Simulation summary

Crystal	Symmetry	Case	Functional	Remark	Result
VSi₂ (vanadium disilicide)	P6₂22, #180	C40-type, [21̄1̄0] tensile loading, transverse and shear stresses relaxed	DFT-PBEsol	not checked against measurements	nominal tensile strain at the stress maximum 20 %
added sulfur atom in amorphous Ti₄₂Si₈N₅₀	-	single-cell value without ZPE, topmost saddle of the optimal percolation path, neighbors Ti (2.15 Å), Ti (2.33 Å), Ti (2.52 Å)	PBEsol on rescaled r2SCAN geometries	not checked against measurements; a site's energy may be too low, if the glass itself settled; a most stable site has a host atom moved to another place, and a lower one may have been missed; for H in metallic glasses such barriers are mostly above the measured ones; a learned potential made the glass	diffusion activation energy ED 3.30 eV
gas-phase oxidative addition of H₂O to RuCl₄ to form RuH(OH)Cl₄	-	-	transition-state theory with Eckart tunneling on PW6B95-D3(BJ)//ωB97X-D3(BJ)	the same calculation in ωB97M-V missed its lab check on rates; a ground state's spin is unsure; spin-contaminated; needs a change of spin, so may be far slower; may be far slower at low pressure; a path in another spin may be far faster	log10 of the high-pressure-limit rate constant (cm³ molecule⁻¹ s⁻¹) for the triplet pathway at 100 °C -48.8; log10 of the high-pressure-limit rate constant (cm³ molecule⁻¹ s⁻¹) for the triplet pathway at 200 °C -40.9; log10 of the high-pressure-limit rate constant (cm³ molecule⁻¹ s⁻¹) for the triplet pathway at 300 °C -35.7; log10 of the high-pressure-limit rate constant (cm³ molecule⁻¹ s⁻¹) for the triplet pathway at 400 °C -32.0
subsurface O_i at the Si/Ti-terminated C54-TiSi₂(131) surface	-	axis order a < b < c, 1.4 O·nm⁻², most stable subsurface site within the first 2.15 Å	BEEF-vdW on rescaled rev-vdW-DF2 geometries	the same calculation in rev-vdW-DF2 missed its lab check on pure metals; run without spin, though it may be magnetic	absorption energy (μ_O = E(H₂O) − E(H₂), gas-phase references, exothermic negative) 0.41 eV; energy with respect to surface-adsorbed O 2.23 eV